| Formula | Space group | System | measured | Functional | Result |
|---|---|---|---|---|---|
| RhAl3 | Pm-3m | +2% uniaxial strain along [111] | - | DFT (PBEsol) | a-axis lattice constant 3.861 angstrom; mass per unit volume 5.307 g/cm3; mean nearest-neighbor separation 2.706 angstrom; minimum first-shell coordination distance d_min of Rh 2.706 angstrom; distance from rhodium to the furthest atom in its first coordination sphere 2.754 angstrom; average lateral strain -0.655 % |
| LiNO3 | No. 167 | [11-20] axis strained by +2.25%, remaining dimensions unchanged | unstrained LiNO3 (trigonal, R-3c): refractive index = 1.435 (at 589 nm, least principal value) | DFT (PBEsol) | lowest optical phonon frequency at Γ (imaginary shown as negative) 122.0 1/cm; mean electronic dielectric constant ε∞ 2.683; directionally averaged long-wavelength refractive index 1.638 |
| B3Sb2As | Imm2 | -0.75% biaxial strain in the (001) plane | - | DFT-LDA | mh* (harmonic average over directions) 0.230 mₑ; energy relative to the unstrained structure 1.454 meV per atom; average in-plane normal stress (+ tensile, − compressive) -1.965 GPa |
| ordered Cd0.5Zn0.5Te | No. 156 | [11-20] axis strained by -3%, remaining dimensions unchanged | - | rev-vdW-DF2 | mh* (harmonic average over directions) 0.150 mₑ; energy relative to the unstrained structure 5.638 meV per atom; uniaxial normal stress (compression negative) -1.914 GPa |
| Y3ScIn2N6 | No. 47 | +3% biaxial (001) strain at constant perpendicular cell length | - | HSE06 hybrid DFT | calculated electronic band gap 1.00 eV |
| ordered Sn0.25Si0.75C | No. 156 | biaxial ε∥ = +1.5%, (0001) plane | - | DFT (PBEsol) | a-axis lattice constant 3.243 angstrom; cell parameter along the c axis 10.51 angstrom; mass per unit volume 4.356 g/cm3; mean nearest-neighbor separation 1.915 angstrom; minimum first-shell coordination distance d_min of Si 1.856 angstrom; distance from silicon to the furthest atom in its first coordination sphere 1.967 angstrom |
| rock salt ScN | - | - | band gap = 0.9 eV | r2SCAN meta-GGA | calculated electronic band gap 0.35 eV |
| Mn3FeNi4 | P4/mmm | +1% biaxial strain in the (001) plane | - | PET-OMat-S (machine-learned potential) | cell volume per atom 12.1 A^3/atom |